According to DFT (r2SCAN), Y3AsO7 (No. 63) has an electrons per atom (filled shells, O 2p) of 4.9 and a band centre from the valence band top (filled shells, O 2p) of -2.18 eV.